Simulation summary

At the r2SCAN level, interstitial Ta in cubic La2O3 in Ia-3 shows a Bader charge of the Ta atom (defect charge -1) of 0.75 e. According to r2SCAN, an interstitial tantalum atom (Taᵢ) in rhombohedral barium titanate (remark: the guest may have taken a host atom's site) has a Bader charge of the Ta atom (defect charge +5) of 2.92 e and a Bader charge of the Ta atom (defect charge +4) of 2.97 e.